First-principles data

MoPt (space group Pm-3m); DFT-PBE; volume per atom 16 Å3/atom